DFT results

DFT (PBEsol) predicts that the Ir3Pt (0 1 0) surface (space group Pmmn) (7.7 Å film) has a N(E) within ~0.2 eV of EF of 1.364 states/eV per atom.
DFT (PBEsol) predicts that the TiMo (1 0 0) surface (space group Cmmm) (6.3 Å film) has a N(E) within ~0.2 eV of EF of 1.491 states/eV per atom.
vdW-DF-cx gives the (0 0 1) facet of Co (cobalt metal) (space group Fm-3m) (5.2 Å film) a N(E) within ~0.2 eV of EF of 1.572 states/eV per atom, a spin polarisation in the vicinity of the Fermi level of -79.99 % and a largest on-site spin moment of 1.835 Bohr magnetons.
DFT (PBE) gives a film with its surfaces parallel to the (001) planes of Ni (nickel) (about 9 Å thick) a N(E) within ~0.2 eV of EF of 1.657 states/eV per atom, a spin polarisation in the vicinity of the Fermi level of -80.72 % and a largest on-site spin moment of 0.782 Bohr magnetons.
DFT (PBEsol) gives a film with its surfaces parallel to the (11-20) planes of AlCu (about 8 Å thick ({110} on the underlying cubic axes), with Ag for the outermost Cu) (remark: doubtful) a N(E) within ~0.2 eV of EF of 0.467 states/eV per atom.
DFT (PBEsol) gives the CuZn (11-20) surface (space group R-3m) (5.3 Å film) a N(E) within ~0.2 eV of EF of 0.321 states/eV per atom.
DFT (PBE) gives the (100) surface of MgAg3 (space group I4/mmm) (6.1 Å film) (remark: doubtful) a N(E) within ~0.2 eV of EF of 0.314 states/eV per atom.
DFT-LDA predicts that the (001) surface of CdO (space group Fm-3m) (16.3 Å film) has a N(E) within ~0.2 eV of EF of 0.049 states/eV per atom.
DFT (PBEsol) predicts that the (0001) surface of 4H-Ag (space group P63/mmc) (7.0 Å film) (remark: doubtful) has a N(E) within ~0.2 eV of EF of 0.306 states/eV per atom.
DFT (PBE) predicts that the FeSi-type PtGa (0 0 1) surface (7.5 Å film) has a N(E) within ~0.2 eV of EF of 0.359 states/eV per atom.
DFT (PBEsol) gives the Fe3CoPdNi (0 1 0) surface (space group Amm2) (3.6 Å film) a N(E) within ~0.2 eV of EF of 1.089 states/eV per atom, a spin polarisation in the vicinity of the Fermi level of -63.99 % and a largest on-site spin moment of 2.908 Bohr magnetons.
DFT (PBEsol) gives the Heusler TiCo2Sn (1 1 0) surface (8.5 Å film) a N(E) within ~0.2 eV of EF of 0.791 states/eV per atom, a spin polarisation in the vicinity of the Fermi level of 4.86 % and a largest on-site spin moment of 0.663 Bohr magnetons.
revPBE predicts that the fcc copper (1 1 0) surface (3.8 Å film) (remark: doubtful) has a N(E) within ~0.2 eV of EF of 0.311 states/eV per atom.
DFT-LDA predicts that NbSSe (space group P63mc) has a N(E) within ~0.2 eV of EF of 0.910 states/eV per atom.
r2SCAN+SOC predicts that the SrCu2Sb2 (1 1 0) surface (space group P4/nmm) (9.0 Å film) has a N(E) within ~0.2 eV of EF of 0.414 states/eV per atom.
optB88-vdW gives the (110) surface of Pd (space group Fm-3m) (6.8 Å film) a N(E) within ~0.2 eV of EF of 2.209 states/eV per atom.
DFT (PBEsol) gives a film with its surfaces parallel to the (0001) planes of Mn3Sn (about 8 Å thick, with Ti for the outermost Mn) a N(E) within ~0.2 eV of EF of 0.944 states/eV per atom, a spin polarisation in the vicinity of the Fermi level of -4.75 % and a largest on-site spin moment of 1.774 Bohr magnetons.
DFT (PBE) predicts that the C54 titanium disilicide (0 0 1) surface (4.3 Å film) has a N(E) within ~0.2 eV of EF of 0.776 states/eV per atom.
r2SCAN meta-GGA predicts that the B19 WIr (0 0 1) surface (14.6 Å film) has a N(E) within ~0.2 eV of EF of 0.781 states/eV per atom.
DFT (PBEsol) predicts that the Ti3MoN2 (0 1 0) surface (space group Imm2) (6.2 Å film) has a N(E) within ~0.2 eV of EF of 0.995 states/eV per atom.
vdW-DF-cx gives the VNbS4 (0 1 0) surface (space group Cmmm) (4.1 Å film) a N(E) within ~0.2 eV of EF of 1.200 states/eV per atom.
DFT (PBE) gives a film with its surfaces parallel to the (11-20) planes of Ca2N (calcium subnitride) (about 9 Å thick, with Mg for the outermost Ca) a N(E) within ~0.2 eV of EF of 0.379 states/eV per atom.
DFT (PBE) gives the (10-10) surface of AuCuSn2 (space group P-3m1) (11.2 Å film) a N(E) within ~0.2 eV of EF of 0.468 states/eV per atom.
DFT (PBEsol) gives the Ga2Al3 (0 1 0) surface (space group Immm) (10.3 Å film) a N(E) within ~0.2 eV of EF of 0.452 states/eV per atom.
WC gives the Ti2SiGe (1 0 0) surface (space group C2/m) (8.7 Å film) a N(E) within ~0.2 eV of EF of 0.703 states/eV per atom.
DFT (PBEsol) gives the W2Mo (1 1 0) surface (space group C2/m) (9.0 Å film) a N(E) within ~0.2 eV of EF of 0.820 states/eV per atom.
DFT (PBE) predicts that the rock-salt nickel monohydride (0 0 1) surface (11.0 Å film) (remark: doubtful) has a N(E) within ~0.2 eV of EF of 0.496 states/eV per atom.
r2SCAN+rVV10 predicts that TaWMoS6 (space group Cm) has a N(E) within ~0.2 eV of EF of 0.280 states/eV per atom.
DFT (PBE) gives TiTaGe2 (space group Amm2) a N(E) within ~0.2 eV of EF of 0.488 states/eV per atom, an average Fermi velocity of 5.789 10⁵ m/s, a shear modulus (VRH average) of 43.40 GPa, a modulus of elasticity (Hill average) of 118.3 GPa, an isotropic Poisson ratio (VRH) of 0.363 and a polycrystalline longitudinal sound velocity of 4.664 km/s.
DFT (PBE) gives a (100) film of Ni2GeSi (about 9 Å thick, with Ti for the outermost Ge) a N(E) within ~0.2 eV of EF of 0.490 states/eV per atom.
DFT (PBEsol) predicts that orthorhombic copper germanium selenide (space group Imm2) has a N(E) within ~0.2 eV of EF of 0.150 states/eV per atom.
DFT (PBEsol) gives AuGaTe2 (space group R3m) a N(E) within ~0.2 eV of EF of 0.269 states/eV per atom.